Simulation summary

- bromine chloride (space group Cmcm): rev-vdW-DF2 B0 12 GPa